DFT results

Within PET-OMat-S (machine-learned potential), a neutral lead-on-magnesium antisite defect in PbMgO2 (P4/nmm) (32-atom supercell, elemental reference states) is found to have a defect formation energy of 3.73 eV.
Within DFT-HSE06, a (0001)-oriented Rh2O3 surface (R-3c) (7.0 Å thick film) is found to have an ionization energy of 5.97 eV.
A tantalum dopant on a molybdenum site (next to 3 S and 3 Te) in Mo2SSeTe2 (P3m1) (sublattice concentration 1/8) was studied in rev-vdW-DF2, where its substitution energy equals -0.62 eV.
Within PET-OMat-S+D3(BJ) (machine-learned potential), In4SbAs3 (P-43m) is found to have a volume of 30.2 Å³/atom.